DFT results

Cs2BeTi3O8 [Pc] by r2SCAN → formation enthalpy -3.0 eV/atom
Sb(SeO3)F3 [P-3], (0001) surface by r2SCAN+rVV10 → surface energy γ 0.1 J/m2